Calculated properties

- TiNiSi-type MnCoGe: r2SCAN (remark: metallic, and in good metals electrons carry most of the heat) electronic thermal conductivity by Wiedemann Franz at 300 K (PBEsol) 22 W/(m K), bulk over shear modulus 2.36, longitudinal sound speed 5.47 km/s, transverse sound speed 2.85 km/s, mean sound speed 3.19 km/s, Debye temperature 404 K, minimum lattice thermal conductivity 1.1 W/(m K)
- Zr6MoAg (space group #139): r2SCAN width of hyperbolic range 0.00 eV, mean interband ε2 from 800 to 2500 nm 49
- C5H10N2S5 (space group P-1): HSE06 theoretical band gap 4.08 eV
- C5H2Cl3N (space group #14): r2SCAN+rVV10 theoretical least direct gap 3.65 eV
- Li3Sr2NbN4 (space group Pnnm): r2SCAN shear modulus 54.2 GPa, Young's modulus 136 GPa, Poisson ratio 0.25, density 4.22 g/cm³, hydrostatic bulk modulus 91.4 GPa, universal anisotropy index 0.13
- TiTaNb2 (space group P4/mmm): r2SCAN (remark: metallic, and in good metals electrons carry most of the heat) bulk over shear modulus 4.76, longitudinal sound speed 4.41 km/s, transverse sound speed 1.79 km/s, mean sound speed 2.02 km/s, Debye temperature 231 K, minimum lattice thermal conductivity 0.65 W/(m K)
- SrCaCoN2 (space group #12): r2SCAN electron effective mass 1.30 electron masses
- Ni2TiIn (space group #123): r2SCAN reflectance (450 nm) 51 %, reflectance (550 nm) 47 %, reflectance (633 nm) 49 %, reflectance (650 nm) 48 %